{"formula": "ordered Sn₀.₂₅Ge₀.₇₅Se", "sg": "No. 6", "case": "+1% uniaxial strain along [100]", "xc": "r²SCAN", "remark": "doubtful", "hole mass (harmonic mean over directions) [m_e]": 0.375}
{"formula": "Hf2ZrSiO8", "sg": "I-4m2", "case": "on the lattice of Hf2TiSiO8", "xc": "r²SCAN", "hole mass (harmonic mean over directions) [m_e]": 2.950}
{"formula": "CuPt-ordered Ga₀.₅Al₀.₅As", "case": "+1.5% uniaxial strain along [0001]", "xc": "GGA-PBE", "hole mass (harmonic mean over directions) [m_e]": 0.113, "energy relative to the unstrained cell [meV/atom]": 1.973, "uniaxial stress, positive in tension [GPa]": 1.795}
{"formula": "BAlN₂", "sg": "No. 115", "xc": "GGA-PBEsol", "remark": "doubtful", "hole mass (harmonic mean over directions) [m_e]": 0.716}